Computed values

Task: estimate the DFT-PBEsol result for PdPtTe2 (P-3m1, #164) (-1.2% uniaxial deformation along [1-100]).
Answer: mean transverse normal strain 0.509 %

Task: estimate the DFT-PBE result for In3NPAs (P3m1, #156) (-1.5% uniaxial deformation along [0001]).
Answer: mean transverse normal strain 0.427 %

Task: estimate the DFT-PBE result for ZrNiCu (P-62m) (-1.5% uniaxial strain along [1-100]).
Answer: mean transverse normal strain 0.624 %

Q: What does DFT-PBEsol give for ordered Ga0.5Al0.5Sb (R3m, #160) (-4.5% uniaxial deformation along [11-20])?
A: The mean transverse normal strain is 1.100 %.